Simulation summary

With PBEsol on r2SCAN+rVV10 geometries, we obtain for a polar o-phase (Pca21) ZrO2 (010) film with 6 layers of metal ions and vacuum on both sides (polar axis c, 2×1 cell, bare, doped with 2 Gd for Zr and 1 O vacancy per 54 Å² cell, dopants in the second cation layer) (remark: the same calculation in r2SCAN+rVV10 missed its lab check; the doped film is only metastable; the doped film is only metastable with the dopants in the middle; includes a rearrangement of a face with the dopants in the middle) a segregation energy (mid-film reference, negative values favorable) of 0.223 eV per Gd.